CuAgCdSnS2Se2 [P1]
functional: PET-OMat-S (machine-learned potential)
bulk modulus: 52 GPa

ordered Mg0.75Hg0.25O [P3m1]
functional: PBEsol
elastic constant C11: 147.4 GPa
elastic constant C12: 88.01 GPa
elastic constant C13: 78.52 GPa
elastic constant C33: 208.7 GPa
shear modulus (Hill average): 28.22 GPa

TiTa3Si2 [Fmm2]
functional: HSE06
remark: without LO-TO splitting
top optical phonon: 442 cm⁻¹

Rb2PtSe2 [Immm], (100) in-plane biaxial strain of +3.6%, no out-of-plane cell relaxation
functional: HSE06
theoretical smallest direct gap: 2.580 eV
energy relative to the unstrained cell: 12.76 meV/atom
mean in-plane stress, positive in tension: 1.776 GPa

Nb3TeSe8 [C2/m]
functional: LDA
density of states within about 0.4 eV of the Fermi level: 0.555 states/eV per atom

Sc3C2 [R-3m]
functional: LDA (VWN)
density of states within about 0.2 eV of the Fermi level: 0.368 states/eV per atom

GaOF [R3m], at 6 GPa
functional: HSE06+BSE
binding energy of the lowest direct exciton: 0.581 eV
energy of the lowest bright exciton: 5.066 eV
refractive index at 589 nm with excitons: 1.785

ordered NaMg0.5Cd0.5As [P-4m2]
functional: r2SCAN
energy of formation: -0.6 eV per atom

ordered Cs0.25Rb0.25K0.5I [P2/m], at 1 GPa
functional: HSE06+BSE
refractive index at 589 nm with excitons: 1.944

CdHg2In3Sb3Se3 [Cm]
functional: MACE-MPA-0 (machine-learned potential)
shear modulus (Hill average): 15.02 GPa
Young's modulus (Hill average): 39.96 GPa
Poisson's ratio (Hill average): 0.330
longitudinal speed of sound in a polycrystal: 3.140 km/s
transverse speed of sound in a polycrystal: 1.581 km/s
elastic Debye temperature: 163.5 K

Ga3VO7 [R3m], +2% biaxial strain in the (11-20) plane
functional: PBEsol
lowest optical phonon at the zone centre (negative if imaginary): 43.12 cm⁻¹
mean electronic relative permittivity: 4.253
long-wavelength refractive index (mean over directions): 2.062

LaSn2 [Fd-3m]
functional: r²SCAN+SOC
volume: 29 Å³ per atom